Cu₃Si in P6₃/mmc was studied in DFT-PBEsol, where its density of states within about 0.2 eV of the Fermi energy equals 0.262 states/eV per atom and its ΔE relative to I4/mmm equals -11.20 meV per atom.
Within r2SCAN+D3(BJ), Sc₃WO in Pm3̄m (on the lattice of Sc3NbO) is found to have a density of states within about 0.2 eV of the Fermi energy of 0.611 states/eV per atom.
monoclinic fergusonite LuNbO₄ (+2% biaxial strain in the (001) plane) was studied in DFT-r2SCAN (remark: without LO-TO splitting), where its highest optical phonon frequency at Γ equals 802 1/cm.
AgRhS2 in R-3m was studied in DFT-HSE06, where its calculated smallest direct gap equals 2.218 eV and its harmonic mean of the directional hole effective masses equals 1.375 mₑ.
Hf₂WAl₃ in R3̄m was studied in DFT-HSE06, where its density of states within about 0.2 eV of the Fermi energy equals 0.439 states/eV per atom.
Ga2GeTe in I-42d was studied in PBEsol+D3, where its ΔH_f equals -0.17 eV/atom.
Within DFT-r2SCAN, AlGaSe₅ in I4̄ (at 1 GPa) is found to have an average volume per atom of 24.3 Å^3/atom.
CaIr2SiGe in I4mm was studied in DFT (LDA), where its density of states within about 0.2 eV of the Fermi energy equals 0.275 states/eV per atom.
Ca₂Sc₂O₅ in P4/mmm was studied in rigid-ion Morse (force field) (remark: without LO-TO splitting), where its highest optical phonon frequency at Γ equals 885 1/cm.
K₂C₄N₄IBr in C2/m was studied in DFT-HSE06 (remark: doubtful: it includes the strain energy of another functional's geometry), where its mixing energy relative to KC₂N₂I and KC₂N₂Br in the C2/m structure equals 0.602 meV per atom.
Within DFT-r2SCAN, LaGa₂Ge₂ in P3̄m1 is found to have an average volume per atom of 22.8 Å^3/atom.
Within HISS, MoCuAl in Imma is found to have a calculated band gap E_g of 0.00 eV.